DFT results

Within r²SCAN+rVV10, GeNb2Te4 (P21/c) (orbitals: Ge Nb Te) is found to have a share of Te p at the top of a free layer's filled states of 21 %, a share of Ge s at the bottom of a free layer's empty states of 4 %, a share of Ge p at the bottom of a free layer's empty states of 5 %, a share of Nb s at the bottom of a free layer's empty states of 1 %, a share of Nb d at the bottom of a free layer's empty states of 45 % and a share of Te s at the bottom of a free layer's empty states of 0.0 %.